Simulation summary

Calculations on a Pt<sub>3</sub>Ba(10-10) slab [R-3m] (7.9 Å thick film) with HSE12s (remark: doubtful) yield a density of states within about 0.2 eV of the Fermi level of 0.455 states/eV per atom.
Calculations on a thin (001)-oriented layer of CaLiAs (approx. thickness 8 Å, Cd instead of the outermost Ca) with SOGGA yield an ionization energy of 3.9 eV.
Calculations on CeN [Fm-3m] with r2SCAN+D3(BJ) yield a density of states within about 0.2 eV of the Fermi level of 1.180 states/eV per atom and a mean Fermi velocity of 2.313 10⁵ m/s.
With PBEsol, we obtain for InPt<sub>2</sub>Ba [R-3m] an elastic Debye temperature of 182.8 K.
Calculations on an OsCs<sub>2</sub>O<sub>2</sub>Cl<sub>4</sub>(100) slab [I4/mmm] (7.2 Å thick film) with r2SCAN+rVV10 yield an ionization energy of 6.2 eV.
With r2SCAN, we obtain for Ba2CuBiO6 [I4/mmm] a lattice constant a of 5.698 Å and a lattice constant c of 8.742 Å.
With r2SCAN, we obtain for a ScMgS<sub>2</sub>(10-10) slab [R-3m] (10.4 Å thick film) a surface energy of 1.0 J/m2.
Calculations on Y2IrSi [Amm2] with TASK yield a density of states within about 0.2 eV of the Fermi level of 0.546 states/eV per atom and a mean Fermi velocity of 3.707 10⁵ m/s.